Formula & Symmetry & Method & Mean electron mass [electron masses] \\
\hline
KU(PO4)2 & R-3 & r2SCAN+U & 10.00 \\